Computed values

crystal; space group; system; method; EA [eV]
Sr6Ni5O15; R32; (10-11) surface, ending in O over SrO, from the bulk band edges; r2SCAN+U; 3.60